Calculated properties

Formula	Space group	Method	ΔE<sub>f</sub> [eV/atom]
Os2O5	C2/m	GGA-PBEsol	-0.9
LiZnPO<sub>4</sub> (lithium zinc phosphate)	I-4, no. 82	GGA-PBEsol	-2.2
CuAlSSe	I212121	r²SCAN	-0.9
AuCuHgSnS4	I-4	WC	-0.2